Computed values

crystal; symmetry; case; theory; remark; result
VS (vanadium monosulfide); P1; -; r²SCAN+rVV10; -; net magnetic moment 0.00 μB/atom
B10 F2 Li5 V4; R-3m; -; r2SCAN; -; formation energy -1.07 eV/atom
Ba2 Ge2 Ni1; C2/m; (40-1) surface, no spin; r2SCAN; -; work function 2.13 eV
Ni1 Zn2; Cmm2; -; r2SCAN; -; "shear modulus 46 GPa; Young's modulus 125 GPa"
In3 La5 O1; I4/mcm; -; r2SCAN; -; volume 30.9 Å³/atom
O5 V1 W1; P-1; -; r²SCAN+U; -; density 5.80 g/cm³
Co3Ni2BeGe3; P3m1; -; r2SCAN; -; "largest atomic moment 1.62 μB; magnetisation 0.00 T; size of the spin polarisation at Fermi level 0.00 %; lead of parallel spins over the best other order -5 meV per magnetic atom"
Hf5 N3 Zr1; C2/m; -; r2SCAN; 51% if the elements aren't told apart; share of the equilibrium shape on its main form of face 25 %
B2 Mg1 Ni3; P6_222; -; HSE06; -; calculated band gap 0.00 eV
Ti28Au12Si2C21; P-1; (001) surface; RPBE; -; "adsorption energy of H by RPBE -0.24 eV; adsorption energy of Cl by RPBE -0.84 eV; adsorption energy of H less that of Cl by RPBE 0.60 eV"
FeAsO4·H2O; C2/c; element: Li; r²SCAN+U; -; capacity on filling it with Li 62 mAh/g
Se5 Ti1; Cmcm; -; r²SCAN+rVV10; -; "shear modulus 16 GPa; Young's modulus 42 GPa"
In11 P8 Te4; P-42m; -; r²SCAN+rVV10; -; net magnetic moment 0.00 μB/atom
N5 Th4; R3m; no spin; r²SCAN+D4; -; "density 10.65 g/cm³; states at Fermi level 0.337 per eV per atom"
Al2 Hg3 Li2 Mg2 S9; P1; -; r²SCAN+rVV10; -; "shear modulus 19 GPa; Young's modulus 51 GPa"
Al3 Cu1 N5 P1; P2_1; -; DD-r²SCANH with spin-orbit coupling; -; calculated band gap 4.49 eV